Simulation summary

Task: estimate the PET-MAD (a learned potential) result for the C-doped Ru (213̄0) GB (substitutional, tight site, 2× cell).
Answer: energy of segregation per defect -0.46 eV and excess volume V_ex 0.322 Å

Q: What does PET-MAD (a learned potential) give for a Σ11(332) grain boundary in Mo with S in hole 3 and S for its tight atom?
A: The energy of segregation per defect is -2.34 eV and the excess volume V_ex is 1.12 Å.

Task: estimate the r2SCAN result for a Σ27(115) iridium grain boundary with interstitially co-segregated phosphorus (position 1) and hydrogen (position 3).
Answer: energy of segregation per defect -1.93 eV, GB energy 0.0587 J/m², excess volume V_ex 0.711 Å and specific grain boundary resistance 0.5913 fΩ m²

Q: What does r2SCAN (VASP, on a learned potential's structure, coarse mesh) give for a (20-21) grain boundary in Ru with S in hole 1 and O for its roomy atom?
A: The energy of segregation per defect is -1.58 eV and the GB energy is -1.12 J/m².

Task: estimate the PET-MAD (a learned potential) result for a Σ3(111) grain boundary in Ir with Cl for its tight atom.
Answer: energy of segregation per defect -2.57 eV, GB energy -6.35 J/m² and excess volume V_ex 2.40 Å

Task: estimate the PET-MAD (a learned potential) result for a Σ13(320) grain boundary in Mo with O for its roomy atom and S for its tight atom.
Answer: energy of segregation per defect -1.78 eV, GB energy 0.0959 J/m² and excess volume V_ex 0.904 Å

Task: estimate the PET-MAD (a learned potential) result for a Σ27(115) rhodium grain boundary with sulfur segregated to interstitial position 1 and fluorine to both interstitial position 2 and the spacious substitutional position.
Answer: energy of segregation per defect -2.11 eV, GB energy -4.13 J/m² and excess volume V_ex 1.85 Å

Q: What does r2SCAN (our DFT code, relaxing) give for a Σ27(115) grain boundary in Cu with a vacancy at the loose site?
A: The energy of segregation per defect is -0.163 eV, the excess volume V_ex is 1.01 Å and the specific grain boundary resistance is 0.4172 fΩ m².

Task: estimate the r2SCAN result for a Σ5(310) GB in Mo with interstitial O at site 3.
Answer: energy of segregation per defect -2.23 eV, GB energy -0.438 J/m², excess volume V_ex 0.603 Å and specific grain boundary resistance 1.223 fΩ m²

Q: What does r2SCAN give for a (101̄4) grain boundary in Ru with interstitial Cl at site 2?
A: The energy of segregation per defect is -3.01 eV, the GB energy is 0.101 J/m², the excess volume V_ex is 0.695 Å and the specific grain boundary resistance is 0.6873 fΩ m².

Q: What does PET-MAD (a learned potential) give for the Σ7(123) molybdenum bicrystal interface with carbon incorporated interstitially at site 3?
A: The energy of segregation per defect is -1.37 eV, the GB energy is 0.562 J/m² and the excess volume V_ex is 0.397 Å.

Q: What does r2SCAN (our DFT code, on a learned potential's structure, mesh ang: 32) give for a Σ5(210) grain boundary in copper with carbon occupying interstice 2 and sulfur replacing the host atom at the spacious site?
A: The energy of segregation per defect is -0.383 eV and the GB energy is 0.146 J/m².

Q: What does PET-MAD (a learned potential) give for the Cu Σ11(113) grain boundary with S substituted at the tight site?
A: The energy of segregation per defect is 0.145 eV, the GB energy is 0.564 J/m² and the excess volume V_ex is 1.61 Å.

Q: What does r2SCAN (our DFT code, on a learned potential's structure, mesh ang: 32) give for the W Σ17(530) GB (configuration 2) with B and C interstitials in positions 1 and 2 respectively?
A: The energy of segregation per defect is -3.67 eV and the GB energy is -1.10 J/m².

Q: What does r2SCAN give for the P-doped Ir Σ11(113) grain boundary (substitution at the loose site)?
A: The energy of segregation per defect is -1.67 eV, the GB energy is -1.58 J/m², the excess volume V_ex is 1.30 Å and the specific grain boundary resistance is 1.305 fΩ m².

Task: estimate the r2SCAN (our DFT code, relaxing) result for a Σ9(221) grain boundary in Cu with C in hole 1 and C for its roomy atom and its tight atom taken out.
Answer: energy of segregation per defect -1.38 eV, GB energy -1.61 J/m², excess volume V_ex 0.959 Å and specific grain boundary resistance 1.058 fΩ m²

Q: What does r2SCAN give for a (20-23) grain boundary in Ru, second form, with S in hole 1?
A: The energy of segregation per defect is -2.42 eV, the GB energy is 0.674 J/m², the excess volume V_ex is 0.565 Å and the specific grain boundary resistance is 0.8516 fΩ m².

Q: What does r2SCAN give for the Ir Σ11(113) grain boundary with Si substituted at the tight site?
A: The energy of segregation per defect is -0.331 eV, the GB energy is 0.165 J/m², the excess volume V_ex is 1.20 Å and the specific grain boundary resistance is 1.049 fΩ m².

Task: estimate the r2SCAN result for the Rh Σ5(210) GB with Cl substituting for Rh at the expanded site.
Answer: energy of segregation per defect -2.13 eV, GB energy -0.641 J/m², excess volume V_ex 1.69 Å and specific grain boundary resistance 0.6647 fΩ m²

Task: estimate the r2SCAN result for a Σ27(115) rhodium grain boundary with phosphorus occupying interstice 1.
Answer: energy of segregation per defect -1.77 eV, GB energy -0.0955 J/m² and excess volume V_ex 0.677 Å

Task: estimate the PET-MAD (a learned potential) result for a (101̄1) grain boundary in Ru with interstitial O at site 1.
Answer: energy of segregation per defect -1.12 eV, GB energy -0.962 J/m² and excess volume V_ex 0.573 Å

Task: estimate the r2SCAN result for a (202̄1) ruthenium grain boundary with oxygen and hydrogen in interstices 1 and 3, respectively, and chlorine replacing the host atom at the spacious site.
Answer: energy of segregation per defect -1.37 eV, excess volume V_ex 1.18 Å and specific grain boundary resistance 1.099 fΩ m²

Task: estimate the PET-MAD (a learned potential) result for a Σ5(210) boundary in molybdenum with C occupying interstice 3 and S replacing the tightly packed host atom.
Answer: energy of segregation per defect -2.03 eV, GB energy -0.981 J/m² and excess volume V_ex 0.937 Å

Q: What does PET-OMATPES (a learned potential) give for a Σ5(310) grain boundary in Co with B in hole 1?
A: The energy of segregation per defect is -2.41 eV, the GB energy is -0.532 J/m² and the excess volume V_ex is 0.314 Å.

Q: What does PET-MAD (a learned potential) give for the ruthenium (101̄5) grain boundary co-doped with sulfur (interstitial site 1 and the loose substitutional site) and carbon (interstitial site 2)?
A: The energy of segregation per defect is -1.13 eV, the GB energy is 0.0477 J/m² and the excess volume V_ex is 0.963 Å.

Q: What does PET-MAD (a learned potential) give for the Ir Σ17(223) GB with H_i (site 2) + C_i (site 3) + N_Ir (loose site) + P_Ir (tight site)?
A: The energy of segregation per defect is -0.697 eV, the GB energy is -0.277 J/m² and the excess volume V_ex is 1.19 Å.

Q: What does PET-MAD (a learned potential) give for a Σ13(510) grain boundary in W with C in hole 1, in a 2-fold cell?
A: The energy of segregation per defect is -2.94 eV, the GB energy is 1.30 J/m² and the excess volume V_ex is 0.296 Å.

Q: What does PET-OMATPES (a learned potential) give for the Σ19(331) GB of Co decorated with S in interstice 1?
A: The energy of segregation per defect is -1.22 eV, the GB energy is -0.0675 J/m² and the excess volume V_ex is 0.985 Å.

Task: estimate the PET-MAD (a learned potential, grain ang: 16, relaxed ang: 11) result for a (10-13) grain boundary in Ru, second form, with its roomy atom taken out and its tight atom taken out.
Answer: energy of segregation per defect -0.32 eV, GB energy 3.70 J/m² and excess volume V_ex 0.995 Å

Q: What does PET-MAD (a learned potential) give for a Σ27(115) rhodium grain boundary with interstitially co-segregated chlorine (position 1) and oxygen (position 3)?
A: The energy of segregation per defect is -0.76 eV, the GB energy is -0.0365 J/m² and the excess volume V_ex is 1.36 Å.

Task: estimate the PET-MAD (a learned potential) result for a Σ5(310) copper grain boundary with oxygen segregated to interstitial site 3 in a 3-fold supercell.
Answer: energy of segregation per defect -1.02 eV, GB energy 0.68 J/m² and excess volume V_ex 0.413 Å

Task: estimate the PET-MAD (a learned potential) result for a Σ11(113) grain boundary in Ir with B in hole 1.
Answer: energy of segregation per defect -0.938 eV, GB energy -0.767 J/m² and excess volume V_ex 0.472 Å